Crystal  Space group  Method  ΔE_f [eV/atom]
V2I3Br3  Pm  r²SCAN+U+rVV10  -0.78
ScZnGa2  Cmcm  DFT-r2SCAN  -0.43